DFT results

formula, theory, result
reaction CuCl* + Al* → AlCl* + Cu* on Al/Cu-terminated θ-CuAl2(101), rev-vdW-DF2, Cu-Cl distance in the transition state (breaking bond) 3.17 Å; Cl-Al distance in the transition state (forming bond) 3.15 Å; magnitude of the transition state's imaginary frequency (rigid slab) 51 cm-1; net Bader charge on the adsorbate in the transition state -1.50 e; zero-point correction to the forward barrier -0.01 eV
"AlI2* + CuCl* → AlClI2* + Cu* reaction on η2-phase CuAl(001) (Al/Cu-terminated, b < c < a)", rev-vdW-DF2, Cu-Cl distance in the transition state (breaking bond) 2.52 Å; Al-Cl distance in the transition state (forming bond) 2.92 Å; magnitude of the transition state's imaginary frequency (rigid slab) 72 cm-1; net Bader charge on the adsorbate in the transition state -0.76 e; zero-point correction to the forward barrier -0.01 eV